First-principles data

- gaseous SbH2Ph, name: dihydrido(phenyl)antimony: ωB97X-D3(BJ) Hirshfeld charge on Sb 0.21 e, Hirshfeld net atomic charge of each hydrogen atom bonded only to the central antimony atom -0.06 e, Hirshfeld charge on the phenyl ligand -0.09 e